Compound; Case; Theory; Remark; Result
HBr on dehydrated amorphous SiO2 with strained, exposed Si and 1.4 free OH/nm²; coverage 0.69 per nm², intact; ωB97M-V//r2SCAN+rVV10; "the same calculation in r2SCAN+rVV10 missed its lab check; one small patch, and a learned potential made the glass; the surface is metastable, as it has a lower form"; adsorption energy (negative if bound) -0.38 eV
SiMe3Cl adsorbed on Si(100)-(2×1), with one F on each dimer atom; coverage 0.85 per nm², intact; ωB97M-V//r2SCAN+rVV10; not checked against measurements; adsorption energy (negative if bound) -0.60 eV
atomic Cl on the (0001) face of β-Si3N4 with 6.0 NH2 and 6.0 NH per nm²; coverage 0.67 per nm²; rev-vdW-DF2//r2SCAN+rVV10; "not checked against measurements; a self-trapped state could be lower; the gap nearly closes, so it's sensitive to the cell and method"; "adsorption energy (negative if bound) -1.59 eV; adsorption energy (against half a free Cl2 molecule) -0.18 eV"
amorphous HfO2 bearing 6.7 OH per nm², with adsorbed SO2; coverage 0.84 per nm², intact; r2SCAN+rVV10; "not checked against measurements; distant slab atoms move, so it may depend on the cell's size; one small patch, and a learned potential made the glass"; adsorption energy (negative if bound) -1.19 eV
Ru(chd)(CO)3 adsorbed on Ru(0001) precovered with 10.1 O per nm²; 1.59 nm² cell, chd: 1,3-cyclohexadiene; optB88-vdW//rev-vdW-DF2; the same calculation in rev-vdW-DF2 missed its lab check on clean surfaces; "adsorption energy (negative if bound) -1.24 eV; change in adsorption energy from the clean surface (positive if weaker) 2.21 eV"
SiH4 on Si-terminated C54 TiSi2(111) with a preadsorbed bromine density of 8.8 × 10¹⁴ atoms/cm²; 1.36 nm² cell; rev-vdW-DF2; "this method missed its lab check on clean surfaces; the surface itself rearranges; the layer rearranges into a lower form than its reference; the layer has a lower arrangement that the search missed; the search may have missed a lower arrangement of the layer; may include a further rebuilding of the surface; the layer is metastable"; adsorption energy (negative if bound) -0.23 eV
N,N'-diisopropylacetamidine adsorbed on hydroxylated α-Al2O3(0001), with 15.3 bridging OH per nm²; coverage 0.73 per nm², intact; r2SCAN+rVV10; not checked against measurements; adsorption energy (negative if bound) -0.91 eV
SiO adsorbed on the Mo(111) surface; -; RPBE//rev-vdW-DF2; the same calculation in rev-vdW-DF2 missed its lab check; "adsorption energy (negative if bound) -3.64 eV; formation energy (against H2O(g), SiH4(g) and H2(g)) -2.28 eV"